TaNbGaC (Pc), (2,2) superlattice; PET-MAD-S 1.6 (machine-learned potential); formation energy from the elements -0.6 eV per atom
Cu2ScAlO4 (R-3m), (1,1) superlattice; BLYP; formation energy from the elements -2.3 eV per atom